{"formula": "SnHf₃O₈", "sg": "No. 121", "case": "biaxial ε_∥ = +3.6%, (001) plane", "xc": "r²SCAN+D3(BJ)-ATM", "strain energy [meV/atom]": 47.05, "mean in-plane stress σ_∥ (positive = tensile) [GPa]": 17.81}
{"formula": "Al₃Ga₂P₃As₂", "sg": "No. 160", "case": "biaxial ε_∥ = +0.5%, (0001) plane", "xc": "GFN1-xTB (tight binding)", "strain energy [meV/atom]": 0.487, "mean in-plane stress σ_∥ (positive = tensile) [GPa]": 0.694}
{"formula": "BeSrSbH", "sg": "No. 156", "case": "[0001] axis strained uniaxially by -3%", "xc": "DFT-r2SCAN", "strain energy [meV/atom]": 4.355, "applied uniaxial stress (σ > 0 for tension) [GPa]": -2.421}
{"formula": "4H-ZnS", "case": "[112̄0] axis strained uniaxially by -2.4%", "xc": "vdW-DF3-opt2", "strain energy [meV/atom]": 3.737, "applied uniaxial stress (σ > 0 for tension) [GPa]": -2.252}
{"formula": "Ga₂Se₃", "sg": "No. 109", "case": "biaxial ε_∥ = +2.4%, (001) plane", "xc": "DFT-PBEsol", "strain energy [meV/atom]": 6.740, "mean in-plane stress σ_∥ (positive = tensile) [GPa]": 1.560}
{"formula": "InGa4P5", "sg": "R3m", "case": "+2% uniaxial strain along [0001], other dimensions held", "xc": "SG4", "strain energy [meV/atom]": 4.006, "applied uniaxial stress (σ > 0 for tension) [GPa]": 3.186}
{"formula": "SrCaNI", "sg": "P-3m1", "case": "-1.5% biaxial strain in the (0001) plane, other dimensions held", "xc": "AM05", "strain energy [meV/atom]": 4.538, "mean in-plane stress σ_∥ (positive = tensile) [GPa]": -2.067}
{"formula": "SrO₂", "sg": "No. 63", "case": "[001] axis strained by +2.25%, remaining dimensions unchanged", "xc": "DFT-r2SCAN", "strain energy [meV/atom]": 4.343, "applied uniaxial stress (σ > 0 for tension) [GPa]": 3.414}